Relaxed structures from a DFT study of an O vacancy near the interface of GeO2 on Ge(001)

They can include metastable forms and reference structures, such as a clean host or a free molecule. Learned potentials proposed many of the starting structures, and made any amorphous part.

A periodic cell (Ge124H6O62, charge -1, net moment 1 μB), relaxed in r2SCAN:
192
Lattice="11.3532 0 0 0 11.3532 0 0.4811 -0.3806 28.5721" pbc="T T T"
O 5.022 4.834 0.111
H 4.393 9.236 0.075
O 5.836 0.495 0.577
O 3.167 2.835 0.828
O 8.591 8.23 0.819
H 11.141 5.433 1.042
Ge 7.218 1.348 1.297
Ge 2.031 7.441 1.276
Ge 9.767 9.48 1.321
Ge 1.969 1.651 1.416
Ge 4.291 4.038 1.508
Ge 10.175 4.361 1.54
Ge 3.868 9.158 1.488
Ge 7.436 7.105 1.623
Ge 0.184 2.748 2.749
Ge 2.946 5.642 2.74
Ge 0.203 8.398 2.655
Ge 3.053 11.177 2.687
Ge 8.609 11.191 2.659
Ge 5.919 2.776 2.814
Ge 5.738 8.346 2.857
Ge 8.722 5.599 3.016
Ge 4.487 1.253 4.146
Ge 10.077 1.264 4.092
Ge 1.527 9.881 4.144
Ge 1.558 4.197 4.185
Ge 7.188 9.854 4.17
Ge 7.257 4.158 4.309
Ge 4.399 6.903 4.278
Ge 10.208 7.046 4.254
Ge 3.023 2.723 5.528
Ge 8.709 2.688 5.601
Ge 2.962 8.421 5.578
Ge 8.678 8.456 5.569
Ge 0.117 11.254 5.591
Ge 5.813 5.535 5.71
Ge 0.197 5.582 5.674
Ge 5.849 11.252 5.653
Ge 1.572 1.333 6.967
Ge 10.103 4.138 7.03
Ge 7.271 7.021 7.008
Ge 4.399 9.82 7.018
Ge 10.068 9.844 7.044
Ge 7.283 1.305 7.056
Ge 4.394 4.097 7.068
Ge 1.602 7.002 7.069
Ge 2.975 -0.093 8.398
Ge 0.181 2.731 8.44
Ge 8.668 5.58 8.411
Ge 0.143 8.408 8.449
Ge 5.84 8.414 8.44
Ge 8.676 -0.103 8.494
Ge 5.845 2.708 8.466
Ge 3.006 5.562 8.481
Ge 7.261 4.175 9.841
Ge 1.584 9.835 9.834
Ge 4.389 1.296 9.853
Ge 10.124 1.319 9.882
Ge 1.575 4.139 9.896
Ge 4.446 6.987 9.88
Ge 10.068 6.979 9.864
Ge 7.236 9.827 9.897
Ge 8.7 2.785 11.247
Ge 0.191 -0.128 11.28
Ge 5.77 -0.12 11.286
Ge 3.011 2.716 11.31
Ge 5.846 5.551 11.296
Ge 11.487 5.565 11.283
Ge 3.015 8.438 11.26
Ge 8.659 8.394 11.306
Ge 7.2 1.388 12.575
Ge 1.577 7.013 12.635
Ge 1.617 1.253 12.726
Ge 4.419 4.156 12.739
Ge 10.097 4.157 12.744
Ge 7.228 6.972 12.732
Ge 10.123 9.813 12.694
Ge 4.375 9.834 12.776
Ge 8.615 -0.036 13.904
Ge 5.851 2.719 14.14
Ge 11.555 2.679 14.091
Ge 2.954 5.609 14.078
Ge 11.583 8.389 14.136
Ge 8.675 5.599 14.16
Ge 5.772 8.369 14.156
Ge 2.982 -0.12 14.286
Ge 7.301 9.859 15.333
Ge 10.052 1.244 15.394
Ge 1.621 4.12 15.482
Ge 7.263 4.156 15.564
Ge 4.251 7.026 15.62
Ge 10.176 6.959 15.564
Ge 4.519 1.268 15.651
Ge 1.554 9.769 15.755
Ge 9.158 8.932 16.582
Ge 10.874 10.755 16.743
Ge 8.942 2.883 16.815
Ge 5.632 5.456 16.846
Ge 6.013 -0.217 16.917
Ge 3.331 3.042 16.905
Ge 11.357 5.265 16.892
O 10.109 4.091 17.332
Ge 2.956 8.404 17.325
O 4.483 4.264 17.517
H 6.914 0.643 17.801
O 6.413 6.487 18.076
H 0.607 5.651 18.22
O 8.419 8.804 18.198
O 2.499 2.455 18.349
O 10.739 0.129 18.368
O 8.446 2.174 18.362
Ge 4.696 9.754 18.435
O 2.107 7.439 18.621
O 3.927 11.085 19.291
O 10.699 7.471 19.355
O 6.715 3.945 19.538
O 5.561 8.766 19.643
Ge 6.362 7.208 19.674
Ge 9.207 8.35 19.693
O 1.076 9.741 19.679
Ge 8.205 3.045 19.857
Ge 0.969 8.002 19.853
Ge 11.034 10.774 19.934
Ge 2.547 2.945 20.031
O 9.584 4.041 20.21
O 3.8 4.13 20.267
O 1.052 3.769 20.354
O 7.95 7.398 20.429
O 9.695 9.802 20.55
Ge 5.453 4.42 20.686
O 5.505 6.164 20.787
Ge 3.885 0.232 20.972
O 11.415 0.743 20.962
O 2.736 1.549 21.041
O 7.979 1.942 21.185
O 5.508 0.821 21.281
Ge 10.947 3.932 21.3
O 1.266 7.611 21.52
O 3.392 10.284 21.975
Ge 6.5 1.962 22.14
O 10.924 5.476 22.055
O 5.864 3.603 22.175
O 10.744 2.79 22.598
Ge 11.231 1.117 22.662
Ge 0.452 6.745 22.841
Ge 4.502 9.377 23.103
O 10.021 0.05 23.265
Ge 6.154 7.154 23.535
O 3.454 2.791 23.591
O 1.285 0.958 23.684
O 10.474 7.563 23.663
O 6.92 1.55 23.76
H 3.853 3.616 23.904
O 1.714 6.235 23.93
O 7.771 6.246 23.877
O 4.648 6.112 23.995
O 3.187 8.645 24.104
O 4.981 10.818 24.131
Ge 6.495 0.092 24.638
Ge 2.155 2.184 24.579
Ge 3.22 6.966 24.553
O 7.906 10.391 24.618
Ge 9.277 6.681 24.657
Ge 9.491 -0.243 24.914
O 1.087 3.506 24.946
O 6.098 8.221 25.024
O 10.192 5.256 25.154
O 10.493 9.837 25.559
H 9.475 0.999 25.778
O 2.861 1.422 25.983
Ge 11.336 4.291 26.026
O 8.787 7.63 26.082
O 6.395 0.659 26.304
O 3.085 6.78 26.313
Ge 7.09 7.978 26.407
O 1.72 10.096 26.553
O 10.448 2.994 26.833
Ge 11.496 9.43 26.898
O 11.741 7.705 26.988
Ge 2.668 0.096 27.078
O 6.376 6.587 27.213
O 0.942 5.082 27.273
Ge 1.743 6.653 27.424
O 6.871 9.387 27.456
Ge 5.945 10.882 27.541
O 8.137 4.342 27.639
O 4.195 10.752 27.562
Ge 9.375 3.224 28.208
Ge 6.952 5.425 28.373
O 10.78 9.938 28.426
O 1.776 0.676 28.479
O 8.623 1.65 28.519

A periodic cell (Ge124H6O62), relaxed in r2SCAN:
192
Lattice="11.3532 0 0 0 11.3532 0 0.4811 -0.3806 28.5721" pbc="T T T"
O 4.994 4.797 0.049
H 4.348 9.288 0.027
O 5.871 0.539 0.643
O 8.595 8.251 0.726
O 3.162 2.815 0.812
H 11.131 5.426 1.022
Ge 2.048 7.462 1.314
Ge 9.77 9.47 1.311
Ge 7.288 1.351 1.372
Ge 1.945 1.66 1.424
Ge 7.383 7.115 1.408
Ge 4.292 4.022 1.477
Ge 3.862 9.196 1.46
Ge 10.179 4.367 1.57
Ge 2.958 5.629 2.73
Ge 0.193 8.398 2.66
Ge 3.035 11.19 2.684
Ge 8.632 11.161 2.696
Ge 0.182 2.755 2.773
Ge 5.927 2.796 2.814
Ge 5.737 8.334 2.775
Ge 8.641 5.632 2.919
Ge 4.484 1.26 4.131
Ge 10.082 1.264 4.109
Ge 1.518 9.889 4.143
Ge 1.56 4.204 4.189
Ge 4.411 6.911 4.245
Ge 10.153 7.039 4.208
Ge 7.177 9.818 4.152
Ge 7.25 4.19 4.297
Ge 3.026 2.729 5.526
Ge 8.699 2.705 5.588
Ge 0.162 5.588 5.642
Ge 2.964 8.423 5.556
Ge 8.667 8.449 5.566
Ge 5.839 11.24 5.628
Ge 0.12 11.258 5.602
Ge 5.808 5.554 5.704
Ge 1.573 1.342 6.97
Ge 7.27 1.309 7.031
Ge 10.094 4.143 7.024
Ge 1.581 7.009 7.036
Ge 7.264 7.027 7.013
Ge 4.389 9.823 7.009
Ge 10.057 9.847 7.037
Ge 4.389 4.11 7.059
Ge 2.971 -0.087 8.398
Ge 0.175 2.739 8.434
Ge 8.662 5.584 8.412
Ge 5.831 8.424 8.437
Ge 11.489 8.413 8.438
Ge 8.664 -0.093 8.479
Ge 5.838 2.713 8.453
Ge 2.985 5.571 8.461
Ge 4.384 1.306 9.849
Ge 7.252 4.177 9.836
Ge 1.572 9.842 9.829
Ge 10.113 1.326 9.872
Ge 1.566 4.149 9.89
Ge 4.428 6.996 9.866
Ge 10.063 6.987 9.86
Ge 7.226 9.841 9.891
Ge 8.69 2.789 11.243
Ge 5.763 -0.107 11.287
Ge 11.529 -0.12 11.274
Ge 3.004 2.728 11.305
Ge 5.831 5.56 11.284
Ge 11.48 5.574 11.28
Ge 3.006 8.448 11.254
Ge 8.651 8.407 11.297
Ge 7.192 1.398 12.581
Ge 1.573 7.022 12.631
Ge 1.607 1.261 12.717
Ge 4.411 4.168 12.737
Ge 10.086 4.164 12.738
Ge 7.214 6.987 12.719
Ge 10.107 9.826 12.696
Ge 4.366 9.845 12.772
Ge 8.598 -0.028 13.919
Ge 5.843 2.734 14.143
Ge 11.548 2.686 14.083
Ge 2.951 5.624 14.08
Ge 8.659 5.611 14.146
Ge 11.576 8.401 14.126
Ge 5.766 8.384 14.156
Ge 2.971 -0.109 14.283
Ge 10.046 1.258 15.396
Ge 7.275 9.875 15.358
Ge 1.611 4.131 15.472
Ge 10.163 6.972 15.542
Ge 7.249 4.181 15.566
Ge 4.251 7.042 15.626
Ge 4.505 1.284 15.65
Ge 1.545 9.775 15.75
Ge 9.145 8.934 16.58
Ge 10.863 10.756 16.734
Ge 8.941 2.913 16.801
Ge 5.981 -0.195 16.945
Ge 3.323 3.064 16.9
Ge 11.346 5.284 16.871
Ge 5.621 5.475 16.873
O 10.104 4.114 17.344
Ge 2.955 8.418 17.327
O 4.47 4.279 17.533
H 6.893 0.671 17.812
O 6.38 6.472 18.141
H 0.61 5.679 18.189
O 8.435 8.773 18.207
O 10.742 0.106 18.376
O 8.446 2.212 18.358
O 2.512 2.48 18.361
Ge 4.668 9.777 18.482
O 2.112 7.423 18.616
O 10.697 7.417 19.414
O 3.869 11.049 19.397
O 6.693 3.959 19.58
Ge 6.34 7.219 19.727
Ge 9.203 8.315 19.705
O 5.554 8.778 19.663
O 1.076 9.701 19.715
Ge 8.203 3.083 19.845
Ge 0.976 7.96 19.851
Ge 11.027 10.727 19.926
Ge 2.55 2.984 20.032
O 9.56 4.101 20.241
O 1.045 3.811 20.345
O 3.798 4.16 20.342
O 7.942 7.391 20.46
O 9.694 9.767 20.566
Ge 5.456 4.458 20.743
O 5.516 6.193 20.885
O 11.4 0.686 20.974
Ge 3.821 0.26 21.058
O 2.687 1.597 21.058
O 7.993 1.948 21.157
O 5.47 0.849 21.327
Ge 10.944 3.93 21.291
O 1.314 7.541 21.515
Ge 6.52 1.974 22.104
O 5.889 3.612 22.225
O 10.954 5.399 22.195
O 3.345 10.467 22.224
Ge 11.177 1.098 22.641
O 10.708 2.765 22.568
Ge 0.564 6.674 22.849
Ge 4.661 9.357 22.974
O 9.916 0.08 23.293
O 3.44 2.695 23.589
O 7.043 1.525 23.715
O 10.584 7.471 23.735
O 1.145 0.928 23.773
H 3.773 3.567 23.843
O 1.862 6.157 23.909
O 3.375 8.544 24.048
O 7.877 5.991 24.174
O 4.779 5.932 24.292
O 5.058 10.691 24.398
Ge 2.107 2.151 24.572
Ge 3.301 6.941 24.613
Ge 6.409 0.279 24.723
Ge 9.429 6.641 24.783
O 1.098 3.533 24.922
O 6.294 8.161 24.914
O 7.947 10.45 24.901
Ge 9.643 -0.126 24.994
Ge 6.337 6.391 24.965
O 10.233 5.299 25.517
O 10.627 9.936 25.578
H 9.54 1.117 25.839
Ge 7.525 8.926 25.854
O 2.815 1.426 25.987
O 8.899 7.861 25.991
Ge 11.457 4.24 26.15
O 6.446 0.904 26.364
O 3.146 6.813 26.366
O 1.835 10.029 26.631
O 6.408 6.096 26.684
O 10.579 2.913 26.904
Ge 11.588 9.404 26.933
O 11.791 7.671 26.952
Ge 2.663 0.126 27.112
O 1.115 5.034 27.337
O 6.885 9.593 27.329
Ge 1.808 6.659 27.49
Ge 5.956 -0.255 27.584
O 8.135 4.107 27.617
O 4.232 10.912 27.616
Ge 6.941 5.289 28.142
Ge 9.45 3.128 28.255
O 10.798 9.922 28.407
O 1.732 0.693 28.484
O 8.748 1.53 28.566

A periodic cell (Ge124H6O62, charge +1, net moment 1 μB), relaxed in r2SCAN:
192
Lattice="11.3532 0 0 0 11.3532 0 0.4811 -0.3806 28.5721" pbc="T T T"
O 4.977 4.817 0.012
H 4.332 9.289 0.033
O 5.866 0.492 0.648
O 8.583 8.273 0.71
O 3.161 2.815 0.789
H 11.096 5.426 0.992
Ge 2.04 7.473 1.34
Ge 9.762 9.479 1.319
Ge 7.27 1.356 1.367
Ge 1.94 1.679 1.436
Ge 4.284 4.036 1.449
Ge 7.375 7.139 1.407
Ge 3.853 9.21 1.471
Ge 10.153 4.37 1.564
Ge 2.957 5.629 2.73
Ge 0.178 8.406 2.672
Ge 3.022 11.202 2.693
Ge 8.628 11.177 2.695
Ge 0.17 2.771 2.773
Ge 5.91 2.807 2.8
Ge 5.729 8.348 2.781
Ge 8.627 5.644 2.915
Ge 4.478 1.27 4.131
Ge 10.079 1.273 4.11
Ge 1.553 4.213 4.191
Ge 4.408 6.915 4.245
Ge 10.142 7.041 4.213
Ge 7.174 9.831 4.153
Ge 1.511 9.895 4.15
Ge 7.24 4.193 4.288
Ge 3.018 2.735 5.527
Ge 8.693 2.713 5.584
Ge 0.157 5.594 5.645
Ge 2.961 8.427 5.557
Ge 8.66 8.456 5.568
Ge 0.115 11.265 5.606
Ge 5.836 11.25 5.628
Ge 5.804 5.556 5.702
Ge 1.572 1.344 6.972
Ge 7.269 1.315 7.03
Ge 10.091 4.146 7.024
Ge 1.579 7.013 7.038
Ge 7.261 7.028 7.012
Ge 4.389 9.827 7.007
Ge 10.054 9.85 7.039
Ge 4.386 4.114 7.059
Ge 2.972 -0.086 8.397
Ge 0.173 2.742 8.434
Ge 8.661 5.587 8.411
Ge 5.83 8.426 8.436
Ge 11.489 8.417 8.439
Ge 8.662 -0.089 8.479
Ge 5.837 2.716 8.451
Ge 2.983 5.574 8.461
Ge 4.387 1.306 9.847
Ge 7.253 4.178 9.835
Ge 1.576 9.841 9.829
Ge 10.115 1.326 9.872
Ge 1.567 4.15 9.889
Ge 4.429 6.996 9.866
Ge 10.066 6.988 9.859
Ge 7.228 9.841 9.889
Ge 8.694 2.79 11.242
Ge 5.767 -0.108 11.284
Ge 11.534 -0.12 11.272
Ge 3.008 2.727 11.302
Ge 5.833 5.559 11.283
Ge 11.483 5.574 11.28
Ge 3.009 8.446 11.255
Ge 8.655 8.408 11.295
Ge 7.199 1.395 12.578
Ge 1.578 7.018 12.632
Ge 1.615 1.259 12.715
Ge 4.415 4.163 12.737
Ge 10.092 4.162 12.738
Ge 7.22 6.984 12.714
Ge 10.116 9.823 12.693
Ge 4.372 9.842 12.77
Ge 8.609 -0.03 13.912
Ge 5.851 2.729 14.142
Ge 11.558 2.684 14.081
Ge 2.955 5.616 14.082
Ge 8.665 5.611 14.143
Ge 11.582 8.396 14.127
Ge 5.774 8.38 14.152
Ge 2.981 -0.113 14.279
Ge 7.294 9.866 15.348
Ge 10.059 1.252 15.39
Ge 1.617 4.124 15.481
Ge 10.17 6.966 15.543
Ge 7.259 4.177 15.562
Ge 4.263 7.032 15.62
Ge 4.516 1.274 15.651
Ge 1.555 9.774 15.748
Ge 9.157 8.929 16.581
Ge 10.875 10.755 16.734
Ge 8.955 2.911 16.789
Ge 6.006 -0.208 16.937
Ge 3.337 3.053 16.902
Ge 11.35 5.277 16.874
Ge 5.627 5.464 16.872
Ge 2.966 8.404 17.317
O 10.114 4.103 17.363
O 4.478 4.272 17.547
H 6.906 0.649 17.828
H 0.61 5.677 18.194
O 6.384 6.462 18.153
O 8.438 8.767 18.212
O 8.451 2.204 18.347
O 10.773 0.116 18.379
O 2.553 2.447 18.379
Ge 4.704 9.739 18.463
O 2.132 7.413 18.623
O 10.707 7.418 19.432
O 3.936 11.045 19.389
O 6.682 3.936 19.58
Ge 6.362 7.211 19.729
Ge 9.216 8.325 19.706
O 5.544 8.761 19.71
O 1.105 9.699 19.73
Ge 8.205 3.074 19.824
Ge 0.991 7.958 19.843
Ge 11.054 10.729 19.921
Ge 2.568 2.975 20.034
O 9.546 4.096 20.26
O 1.042 3.748 20.362
O 3.783 4.183 20.361
O 7.954 7.412 20.479
O 9.714 9.78 20.564
Ge 5.453 4.457 20.735
O 5.554 6.187 20.911
Ge 3.885 0.259 21.021
O 11.465 0.667 20.988
O 2.777 1.595 21.08
O 7.981 1.919 21.127
Ge 10.937 3.904 21.294
O 5.515 0.695 21.524
O 1.327 7.541 21.516
Ge 6.542 1.964 22.106
O 5.857 3.572 22.209
O 10.971 5.368 22.204
O 3.367 10.404 22.165
Ge 11.19 1.087 22.642
O 10.675 2.739 22.568
Ge 0.551 6.673 22.828
Ge 4.505 9.511 23.201
O 9.937 0.058 23.296
O 3.434 2.702 23.597
O 7.071 1.56 23.735
O 10.567 7.468 23.705
O 1.168 0.934 23.768
H 3.799 3.559 23.855
O 1.857 6.178 23.9
O 7.864 5.973 24.142
O 3.372 8.533 24.129
O 4.772 5.945 24.261
O 5.074 10.748 24.41
Ge 2.099 2.175 24.586
Ge 3.285 6.879 24.653
Ge 6.475 0.318 24.751
Ge 9.417 6.63 24.753
O 6.301 8.178 24.792
O 1.074 3.545 24.916
Ge 6.338 6.394 24.939
O 7.932 10.466 24.884
Ge 9.665 -0.128 24.996
O 10.227 5.306 25.496
O 10.576 9.896 25.592
H 9.548 1.117 25.84
Ge 7.503 8.917 25.815
O 2.821 1.448 25.992
O 8.862 7.847 25.952
Ge 11.433 4.243 26.156
O 6.413 0.902 26.384
O 3.146 6.8 26.389
O 1.792 10.093 26.564
O 6.398 6.167 26.663
O 10.545 2.92 26.897
O 0.459 7.68 26.925
Ge 11.584 9.409 26.94
Ge 2.636 0.154 27.124
O 1.107 5.036 27.327
O 6.826 9.568 27.271
Ge 1.795 6.656 27.526
Ge 5.924 -0.276 27.599
O 8.12 4.153 27.581
O 4.206 10.883 27.564
Ge 6.923 5.326 28.13
Ge 9.407 3.145 28.248
O 10.814 9.927 28.415
O 1.715 0.698 28.498
O 8.68 1.552 28.529

A periodic cell (Ge124H6O62, charge +2), relaxed in r2SCAN:
192
Lattice="11.3532 0 0 0 11.3532 0 0.4811 -0.3806 28.5721" pbc="T T T"
H 4.342 9.261 0.036
O 4.989 4.82 0.107
O 5.77 0.571 0.566
O 3.143 2.823 0.834
O 8.564 8.23 0.788
H 11.149 5.42 1.008
Ge 2.004 7.411 1.246
Ge 7.193 1.369 1.269
Ge 9.744 9.48 1.285
Ge 1.947 1.64 1.422
Ge 4.266 4.023 1.503
Ge 10.166 4.351 1.478
Ge 3.842 9.146 1.456
Ge 7.434 7.101 1.625
Ge 0.185 8.386 2.641
Ge 8.585 11.195 2.641
Ge 0.152 2.748 2.737
Ge 2.92 5.639 2.746
Ge 3.043 11.16 2.686
Ge 5.907 2.775 2.826
Ge 5.719 8.35 2.84
Ge 8.732 5.58 2.995
Ge 4.477 1.241 4.131
Ge 10.056 1.257 4.071
Ge 1.51 9.869 4.127
Ge 7.17 9.856 4.143
Ge 1.533 4.186 4.168
Ge 10.199 7.034 4.232
Ge 7.252 4.162 4.295
Ge 4.389 6.901 4.26
Ge 3.007 2.715 5.529
Ge 8.699 2.681 5.602
Ge 2.948 8.415 5.578
Ge 8.663 8.447 5.562
Ge 0.102 11.246 5.582
Ge 5.803 5.537 5.707
Ge 0.189 5.582 5.679
Ge 5.84 11.243 5.658
Ge 1.557 1.32 6.955
Ge 7.273 1.298 7.045
Ge 10.097 4.131 7.017
Ge 7.262 7.015 6.999
Ge 4.391 9.81 7.006
Ge 10.056 9.837 7.026
Ge 4.387 4.092 7.052
Ge 1.597 6.996 7.063
Ge 2.966 -0.101 8.405
Ge 0.173 2.721 8.447
Ge 8.664 5.575 8.419
Ge 5.832 8.406 8.449
Ge 8.669 -0.113 8.501
Ge 5.835 2.703 8.473
Ge 3.001 5.552 8.49
Ge 11.487 8.406 8.457
Ge 4.381 1.287 9.847
Ge 7.255 4.168 9.837
Ge 1.58 9.826 9.832
Ge 10.116 1.31 9.88
Ge 1.569 4.129 9.89
Ge 4.439 6.98 9.88
Ge 10.068 6.973 9.858
Ge 7.231 9.818 9.891
Ge 0.191 -0.132 11.296
Ge 5.766 -0.126 11.299
Ge 3.002 2.705 11.325
Ge 8.692 2.78 11.267
Ge 5.843 5.543 11.313
Ge 11.489 5.56 11.299
Ge 3.008 8.427 11.284
Ge 8.657 8.384 11.316
Ge 7.194 1.377 12.581
Ge 1.62 1.242 12.737
Ge 4.414 4.14 12.74
Ge 10.1 4.152 12.75
Ge 1.582 6.994 12.653
Ge 7.231 6.965 12.733
Ge 10.136 9.79 12.688
Ge 4.375 9.828 12.779
Ge 8.625 -0.052 13.903
Ge 11.564 2.683 14.123
Ge 2.959 5.583 14.122
Ge 5.837 2.704 14.167
Ge 8.681 5.597 14.187
Ge 5.775 8.354 14.172
Ge 11.587 8.373 14.16
Ge 2.988 -0.125 14.312
Ge 7.31 9.847 15.319
Ge 10.055 1.233 15.381
Ge 1.624 4.106 15.534
Ge 7.247 4.157 15.555
Ge 4.258 7.02 15.634
Ge 10.178 6.96 15.59
Ge 4.519 1.251 15.686
Ge 1.559 9.766 15.755
Ge 9.158 8.942 16.603
Ge 8.913 2.861 16.801
Ge 10.884 10.768 16.758
Ge 11.344 5.256 16.944
Ge 5.638 5.449 16.897
Ge 6.042 11.113 16.92
Ge 3.329 3.019 16.993
O 10.065 4.091 17.271
Ge 2.962 8.396 17.334
O 4.506 4.241 17.541
H 6.938 0.612 17.814
O 6.383 6.463 18.155
O 8.395 8.822 18.206
O 8.406 2.173 18.348
H 0.546 5.58 18.31
O 10.801 0.171 18.367
Ge 4.74 9.713 18.431
O 2.525 2.475 18.464
O 2.093 7.415 18.595
O 4.029 -0.242 19.241
O 10.691 7.512 19.313
O 6.871 4.047 19.648
Ge 6.397 7.204 19.74
Ge 9.217 8.405 19.694
O 5.564 8.745 19.684
O 1.122 9.746 19.661
Ge 0.964 8.01 19.819
Ge 8.318 3.054 19.857
Ge 11.098 10.804 19.929
O 9.806 3.92 20.091
Ge 2.69 2.923 20.157
O 3.968 4.099 20.296
O 7.985 7.455 20.471
O 9.737 9.854 20.532
O 1.26 3.784 20.626
Ge 5.586 4.439 20.799
Ge 4.071 0.189 20.932
O 11.524 0.748 20.972
O 5.63 6.191 20.965
O 2.92 1.487 21.12
O 8.113 1.962 21.197
O 5.686 0.754 21.283
Ge 11.028 3.888 21.34
O 1.225 7.607 21.492
O 3.695 10.073 21.784
Ge 6.637 1.934 22.143
O 10.859 5.447 22.057
O 5.957 3.552 22.255
O 10.695 2.752 22.615
Ge 11.24 1.096 22.665
Ge 11.718 6.759 22.782
Ge 4.548 9.341 23.141
O 10.059 -0.028 23.226
O 3.4 2.859 23.607
O 10.36 7.599 23.554
O 1.286 0.978 23.706
O 7.599 6.542 23.666
Ge 5.998 7.34 23.7
O 7.035 1.506 23.765
O 1.61 6.305 23.926
H 3.915 3.57 24.011
O 4.614 6.198 23.953
O 5.075 10.793 24.007
O 3.192 8.659 24.054
Ge 3.122 6.979 24.536
Ge 6.568 0.062 24.623
Ge 2.095 2.254 24.589
Ge 9.156 6.765 24.553
O 7.929 10.315 24.604
Ge 9.521 -0.3 24.874
O 0.985 3.575 24.858
O 9.997 5.283 25.024
O 5.975 8.298 25.205
O 10.47 9.761 25.545
H 9.49 0.952 25.725
Ge 11.187 4.342 25.905
O 2.795 1.533 26.024
O 8.696 7.615 26.03
O 6.383 0.636 26.266
O 3.034 6.753 26.277
Ge 7.059 8.017 26.524
O 1.688 10.179 26.477
O 10.336 3.025 26.718
Ge 11.503 9.465 26.888
O 11.744 7.746 26.992
Ge 2.64 0.154 27.061
O 0.783 5.117 27.175
O 6.336 6.619 27.285
Ge 1.68 6.622 27.396
O 6.898 9.442 27.54
O 4.169 10.768 27.493
Ge 5.913 10.913 27.543
O 8.09 4.359 27.619
Ge 9.336 3.232 28.147
Ge 6.922 5.414 28.405
O 10.773 9.962 28.414
O 1.756 0.651 28.495
O 8.589 1.659 28.485
